compound & case & functional & remark & result \\
\hline
freestanding (001)-oriented monoclinic ZrO$_2$ (P21/c) thin film with a thickness of 6 cation layers & 3 H$_2$O adsorbed on each surface per 27 Å² cell & r²SCAN+rVV10 & not checked against measurements & mean bond length of O bound to 3 cations (at the surface) 2.09 Å; mean Bader charge of O bound to 3 cations (at the surface) -1.30 e; mean bond length of OH bound to 1 cation (at the surface) 2.16 Å; mean Bader charge of OH bound to 1 cation (at the surface) -0.70 e; mean bond length of OH bound to 2 cations (at the surface) 2.16 Å; mean Bader charge of OH bound to 2 cations (at the surface) -0.68 e \\
a free-standing (101) film of 8 cation layers cut from polar orthorhombic (Pca21) Hf0.5Zr0.5O2 & polar axis c, Hf and Zr in alternate planes, with 3 NH3 taken up on each face per 37 Å² cell & r²SCAN+rVV10 & not checked against measurements; it may have no barrier to the lower form; only metastable & mean bond length of O bound to 3 cations (at the polarization's negative face) 2.11 Å; mean Bader charge of O bound to 3 cations (at the polarization's negative face) -1.32 e; mean bond length of OH bound to 1 cation (at the polarization's negative face) 2.15 Å; mean Bader charge of OH bound to 1 cation (at the polarization's negative face) -0.73 e \\
slab model of the tetragonal HfO$_2$ (101) surface (P42/nmc, free-standing, 5 cation layers) & top and bottom surfaces each with 4 additional O bonded as peroxide per 45 Å² in-plane cell, indices in the 3.6 × 3.6 × 5.2 Å basis & r²SCAN+rVV10 & not checked against measurements; it may have no barrier to the lower form; only metastable & mean bond length of O bound to 3 cations (at the surface) 2.10 Å; mean Bader charge of O bound to 3 cations (at the surface) -1.30 e; mean bond length of O bound to 4 cations (at the surface) 2.21 Å; mean Bader charge of O bound to 4 cations (at the surface) -1.35 e; mean bond length of peroxide O bound to 2 cations (at the surface) 2.17 Å; mean Bader charge of peroxide O bound to 2 cations (at the surface) -0.67 e \\